compound; symmetry; case; method; remark; result; experiment
cotunnite-type BaH2; -; -; MACE-MPA-0+D3(BJ) (machine-learned potential); -; enthalpy of formation -0.63 eV per atom; formation enthalpy -40.9 kcal/mol (distorted PbCl2 type)
HfNbRu2Mo4; P4/mmm; -; PBEsol; -; DOS near EF (about ±0.2 eV) 1.056 states/eV per atom; -
BiSbSeTe2; -; ultrathin sheet; PBE; doubtful; VBM depth below vacuum 5.18 eV; -
orthorhombic TiTaSi; Ima2; -; MACE-MPA-0 (machine-learned potential); -; lowest ω_opt(Γ) (< 0 if imaginary) 87.06 cm^-1; -